DFT results

* Mo<sub>2</sub>Ta<sub>3</sub>NbAl<sub>2</sub>C<sub>6</sub> in Pm, no. 6: PET-MAD-S 1.6 (machine-learned potential) formation energy -0.29 eV per atom
* YRhBi<sub>2</sub> in P4/nmm, no. 129: r²SCAN formation energy -0.62 eV per atom
* InAl<sub>4</sub>PAs<sub>4</sub> in Cm, no. 8: PET-OMAD-S+D3(BJ) (machine-learned potential) formation energy -0.33 eV per atom
* Hf<sub>3</sub>Se<sub>2</sub> in I4/mmm, no. 139: optB88-vdW formation energy -0.97 eV per atom
* CaCdCu4O6 in Pmm2: r²SCAN formation energy -1.22 eV per atom
* V<sub>2</sub>CoPd in P4/mmm, no. 123: MS-PBEl (remark: doubtful: it includes the strain energy of another functional's geometry) formation energy -0.24 eV per atom
* MgRh3In2 in P-3m1: PET-OMat-S (machine-learned potential) formation energy -0.51 eV per atom
* Nb<sub>2</sub>Ir<sub>2</sub>GaBi in I-42d, no. 122: r²SCAN formation energy -0.48 eV per atom
* CsLaTe<sub>2</sub> in P6<sub>3</sub>/mmc, no. 194: GGA-PBEsol formation energy -1.47 eV per atom
* ordered W<sub>0.25</sub>Mo<sub>0.75</sub>Ru in P-6m2, no. 187: r²SCAN+SOC (remark: doubtful: it includes the strain energy of another functional's geometry) formation energy 0.10 eV per atom
* YScAlInN<sub>4</sub> in P2/m, no. 10: HSE06 formation energy -1.16 eV per atom
* W2O3 in R-3c: GGA-PBEsol formation energy -1.64 eV per atom
* LiMgN in F-43m: r²SCAN+rVV10 (remark: doubtful: it includes the strain energy of another functional's geometry) formation energy -0.85 eV per atom
* TaNi<sub>4</sub>Al<sub>5</sub> in P4/mmm, no. 123: r²SCAN+rVV10 (remark: doubtful: it includes the strain energy of another functional's geometry) formation energy -0.60 eV per atom
* In<sub>2</sub>Ga<sub>3</sub>PAs<sub>4</sub> in Imm2, no. 44: r²SCAN+rVV10+SOC (remark: doubtful: it includes the strain energy of another functional's geometry) formation energy -0.39 eV per atom
* SrMg2Ti2O7 in Cm: optPBE-vdW (remark: doubtful: it includes the strain energy of another functional's geometry) formation energy -3.14 eV per atom
* ordered NiGe<sub>0.5</sub>Si<sub>0.5</sub> in P2<sub>1</sub>/m, no. 11: GGA-PBEsol formation energy -0.48 eV per atom
* MgCoAs in Pnma, no. 62: PET-OMat-S (machine-learned potential) formation energy -0.38 eV per atom
* Ca<sub>6</sub>SnSiO<sub>2</sub> in Fm-3m, no. 225: AM05 formation energy -1.63 eV per atom
* Fe<sub>5</sub>Co<sub>2</sub>Pd<sub>2</sub>Ni in P4/mmm, no. 123: HSE06 (remark: doubtful: it relaxed to a cell whose proportions differ from the given one's by over 8%) formation energy -0.30 eV per atom
* beta-V2O5 in P21/m: LDA (remark: doubtful: it includes the strain energy of another functional's geometry) formation energy -2.57 eV per atom [observed: V2O5 (Pmmn): formation enthalpy = -1558 kJ/mol (298 K)]
* Ge<sub>3</sub>Pb<sub>5</sub> in Fmm2, no. 42: LAK (remark: doubtful: it includes the strain energy of another functional's geometry) formation energy 0.20 eV per atom
* HfTiPt<sub>2</sub>Se<sub>6</sub>Te<sub>2</sub> in P1, no. 1: rVV10 (remark: doubtful: it relaxed to a cell whose proportions differ from the given one's by over 8%) formation energy -0.64 eV per atom
* Sr2Ni3 in Immm: GGA-PBEsol formation energy 0.01 eV per atom
* Pd<sub>3</sub>Ag<sub>4</sub> in Immm, no. 71: r²SCAN+D3(BJ)-ATM formation energy -0.08 eV per atom
* Ta<sub>5</sub>Ti<sub>3</sub>C<sub>8</sub> in R3m, no. 160: LDA (remark: doubtful: it includes the strain energy of another functional's geometry) formation energy -0.85 eV per atom
* BiSbSSe<sub>2</sub> in Pm, no. 6: LDA formation energy -0.29 eV per atom
* MgLu<sub>2</sub>TiO<sub>6</sub> in R-3, no. 148: r²SCAN formation energy -3.48 eV per atom
* Y<sub>2</sub>CoIr<sub>2</sub>Rh in C2/m, no. 12: MACE-MPA-0 (machine-learned potential) formation energy -0.67 eV per atom
* MgP<sub>2</sub> in Pna2<sub>1</sub>, no. 33: HSE06 formation energy -0.45 eV per atom
* Cd<sub>5</sub>Zn<sub>2</sub>Se<sub>7</sub> in R3m, no. 160: MACE-MPA-0 (machine-learned potential) formation energy -0.64 eV per atom
* IrRh3P8 in P1: HSE06 formation energy -0.88 eV per atom